Computed values

According to DFT-PBE, Pd3Bi2S2 (C2/m) (on the lattice of Ni3Bi2S2) has a density of states N(E) averaged over approximately EF ± 0.4 eV of 0.355 states/eV per atom. According to SCAN, Co3NiSi8 (Pm-3m) (remark: doubtful) has a density of states N(E) averaged over approximately EF ± 0.4 eV of 0.277 states/eV per atom. According to DFT-PBE, Ta3Ti2WN6 (P3) (+1.2% biaxial strain parallel to (0001)) has a density of states N(E) averaged over approximately EF ± 0.4 eV of 0.143 states/eV per atom, an energy relative to the unstrained structure of 6.274 meV/atom and an avg. in-plane stress (+ = tension) of 7.583 GPa. According to r²SCAN+rVV10, NbWSn2Se8 (P3m1) (pressurized to 6 GPa) has a density of states N(E) averaged over approximately EF ± 0.4 eV of 0.372 states/eV per atom. According to revPBE, TaNbVN3 (P3m1) (pressurized to 2 GPa) has a density of states N(E) averaged over approximately EF ± 0.4 eV of 0.298 states/eV per atom. According to revPBE+D3(BJ), Cu3In5Sn3Sb (Amm2) (uniaxial strain ∥ [010]: +1.6%, transverse dimensions constant) has a density of states N(E) averaged over approximately EF ± 0.4 eV of 0.413 states/eV per atom. According to DFT-PBEsol, Ag2Ni3SbO8 (R-3m) (pressurized to 4 GPa) has a density of states N(E) averaged over approximately EF ± 0.4 eV of 0.439 states/eV per atom, a spin polarisation near the Fermi level of 69.53 % and a largest atomic spin magnetic moment of 0.762 μB. According to PW91, Pt2TiCu9 (P4/mmm) (constrained to the Pt2NiCu9 lattice) has a density of states N(E) averaged over approximately EF ± 0.4 eV of 0.591 states/eV per atom. According to DFT (LDA), Pd2Pt6GeSi7 (Pm) has a density of states N(E) averaged over approximately EF ± 0.4 eV of 0.262 states/eV per atom. At the DFT-PBEsol level, Ti3Cr3Al2C4 (P-3m1) (on the lattice of Ti3Ta3Al2C4) shows a density of states N(E) averaged over approximately EF ± 0.4 eV of 0.702 states/eV per atom, a spin polarisation near the Fermi level of 34.94 % and a largest atomic spin magnetic moment of 1.149 μB. According to DFT-PBEsol, Ba3HfSn2S9 (Cmmm) (remark: doubtful) has a density of states N(E) averaged over approximately EF ± 0.4 eV of 0.217 states/eV per atom. At the PBE+D3(BJ) level, Re4S4Se3Te (P3m1) shows a density of states N(E) averaged over approximately EF ± 0.4 eV of 0.775 states/eV per atom, a spin polarisation near the Fermi level of 7.98 % and a largest atomic spin magnetic moment of 0.364 μB. According to DFT-PBEsol, ThReB4 (Cmmm) (-1% biaxial strain parallel to (001)) has a density of states N(E) averaged over approximately EF ± 0.4 eV of 0.269 states/eV per atom, an energy relative to the unstrained structure of 3.760 meV/atom and an avg. in-plane stress (+ = tension) of -5.634 GPa. At the DFT-PBEsol level, HgSTe4 (Pmmn) (pressurized to 1.5 GPa) (remark: doubtful) shows a density of states N(E) averaged over approximately EF ± 0.4 eV of 0.454 states/eV per atom. According to DFT (LDA), Ge3C2S2 (P3) (+3% biaxial strain in the (0001) plane, other dimensions held) has a density of states N(E) averaged over approximately EF ± 0.4 eV of 0.175 states/eV per atom. At the DFT-PBE level, Sr3CdFe2O6 (C2/m) (+1.6% biaxial strain in the (100) plane) shows a density of states N(E) averaged over approximately EF ± 0.4 eV of 0.322 states/eV per atom, a spin polarisation near the Fermi level of -54.05 %, a largest atomic spin magnetic moment of 3.027 μB, an energy relative to the unstrained structure of 4.351 meV/atom and an avg. in-plane stress (+ = tension) of 3.127 GPa. According to DFT-r2SCAN, RbTaF3 (Pm-3m) (remark: doubtful: a missing or small moment may come from starting with too little spin, or none) has a density of states N(E) averaged over approximately EF ± 0.4 eV of 0.982 states/eV per atom. At the WC level, NaGe5 (P-42_1m) shows a density of states N(E) averaged over approximately EF ± 0.4 eV of 0.199 states/eV per atom. At the DFT-PBEsol level, TiTaNbC3 (P-3m1) (33% unlike-species pairs, P-3m1 ordering) shows a density of states N(E) averaged over approximately EF ± 0.4 eV of 0.315 states/eV per atom and an energy relative to the P3m1 ordering of 0.205 meV/atom. According to DFT-PBEsol, Ru3RhCo2Al6 (Cmmm) (+0.8% biaxial strain in the (001) plane) has a density of states N(E) averaged over approximately EF ± 0.4 eV of 0.641 states/eV per atom, an energy relative to the unstrained structure of 1.882 meV/atom and an avg. in-plane stress (+ = tension) of 2.983 GPa. According to DFT-r2SCAN, W6Ir5Pt (Pmm2) has a density of states N(E) averaged over approximately EF ± 0.4 eV of 0.546 states/eV per atom. At the DFT-PBEsol level, NbNi9Al2 (P4/mmm) (uniaxially strained by -1.5% along [100]) (remark: doubtful) shows a density of states N(E) averaged over approximately EF ± 0.4 eV of 0.498 states/eV per atom. At the DFT-PBEsol level, Ni10Zn3Si3 (Amm2) (+1.5% biaxial strain in the (010) plane, other dimensions held) shows a density of states N(E) averaged over approximately EF ± 0.4 eV of 0.534 states/eV per atom, an energy relative to the unstrained structure of 5.724 meV/atom and an avg. in-plane stress (+ = tension) of 5.684 GPa. At the DFT-r2SCAN level, Ta2NbP3 (P-62c) shows a density of states N(E) averaged over approximately EF ± 0.4 eV of 0.351 states/eV per atom.